Formula; Space group; Theory; Vertex-corrected QSGW band gap [eV]; Vertex-corrected QSGW direct band gap [eV]
defect chalcopyrite zinc thiogallate; I-4; QSGW with the vertex; 4.29; 4.29
spinel Y2CdSe4; -; QSGW with the vertex; 2.24; 2.24
ZnAlSbTe; R3m; QSGW with the vertex; 2.36; 2.36
Ba3CdO4; R-3c; QSGW with the vertex; 4.00; 4.00